formula, symmetry, system, theory, remark, result
GeGaPSe, P3m1, -, rev-vdW-DF2, -, bulk elastic modulus 33 GPa
Mg3BeS2Se2, R3m, "-2.25% biaxial strain in the (10-10) plane, other dimensions held", r2SCAN, doubtful, electron effective mass m* 0.42 m0
Sn3Au3AgIn2, P3m1, -, OFR2, -, cell volume per atom 23.1 Å3/atom
YLiCs2I6, Fm-3m, +2% uniaxial strain along [110], MS-PBEl, doubtful, electron effective mass m* 1.29 m0